With r²SCAN, we obtain for orthorhombic nickel trialuminide in Pnma (Fe3C-type structure (c < a < b), (110)[001] shear, other stress components relaxed) a true shear stress at a shear strain of 1.4% of 1.18 GPa, a true shear stress at a shear strain of 3.5% of 2.91 GPa, a true shear stress at a shear strain of 7% of 5.48 GPa, a true shear stress at a shear strain of 8.8% of 6.46 GPa, a true shear stress at a shear strain of 10.5% of 7.37 GPa and a true shear stress at a shear strain of 12.2% of 8.20 GPa. With RPBE, we obtain for an ordered alloy with P on 1 of 16 Ge sites in Ge in Fd-3m (neutral Ge15P cell of symmetry F-43m, in shear on (111) along [11-2], other stresses relaxed) a true shear stress at a shear strain of 21% of 3.94 GPa, a true shear stress at a shear strain of 24.5% of 4.18 GPa, a true shear stress at a shear strain of 28% of 4.28 GPa, a true shear stress at a shear strain of 29.8% of 4.30 GPa, a true shear stress at a shear strain of 30.6% of 4.30 GPa and a true shear stress at a shear strain of 31.5% of 4.26 GPa.